DFT-LDA predicts that Ta<sub>2</sub>Nb<sub>2</sub>MoRuN<sub>6</sub> [#174] has a formation energy from the elements of -1.15 eV per atom.

r²SCAN gives ordered Mg<sub>0.5</sub>Cd<sub>0.5</sub>SnO<sub>2</sub> [#6] a formation energy from the elements of -1.62 eV per atom.